Computed values

InAlTe3 in Cc was studied in r²SCAN, where its elastic shear modulus equals 15 GPa and its E equals 36 GPa.

Within r²SCAN, the (10-1) surface of Zr6CN2 in C2/m is found to have a specific surface energy of 1.78 J/m2.

ordered Ba0.5Sr0.5TiO3 in P4/mmm, #123 was studied in HSE06, where its magnetic moment per atom equals 0.00 μB per atom.

Within r²SCAN+rVV10, Ba12In3O4 in Im-3, #204 is found to have a mean atomic volume of 34.7 Å³ per atom.

Within r²SCAN, V3B4 in Immm, #71 is found to have a crystal density of 5.51 g/cm^3, an energy relative to competing phases of 6 meV/atom, a cohesive energy of the solid of 6.42 eV per atom and a total density of states (TDOS) at EF of 0.38 per eV per atom. Experiment gives it a density of 5.43 g/cm³ (orthorhombic, theoretical density).

ottemannite Sn2S3 was studied in r²SCAN+rVV10, where its crystal density equals 4.67 g/cm^3, its energy relative to competing phases equals -1 meV/atom and its cohesive energy of the solid equals 3.76 eV per atom. Measurements on it find a density of 4.806 g/cm³ (ottemannite, calculated from X-ray cell).

Within r²SCAN, Ca2RhZn in P21/m, #11 is found to have a crystal density of 4.31 g/cm^3, an energy relative to competing phases of -3 meV/atom, a cohesive energy of the solid of 3.19 eV per atom and a total density of states (TDOS) at EF of 0.36 per eV per atom.

The (101) face of LiSr2Ga7 in C222, #21 was studied in r²SCAN, where its work function φ equals 3.67 eV.

Rh2MnGa in Fm-3m, #225 was studied in r²SCAN, where its B0 equals 200 GPa.

Within r²SCAN+D4, ScGeSe3 in Cmc21, #36 is found to have a ΔEf of -1.03 eV per atom.

Ag2GaAlTe4 in I-4 was studied in r²SCAN+rVV10, where its crystal density equals 5.64 g/cm^3, its energy relative to competing phases equals 0 meV/atom and its cohesive energy of the solid equals 3.22 eV per atom.

Within r²SCAN, In8W(PF6)7F6 in P-1 (remark: the magnetic order is undecided) is found to have a max. atomic moment of 0.42 μB, a μ_0M_s of 0.01 T and an E(lowest non-FM order) − E(FM) of 0.0 meV per magnetic atom.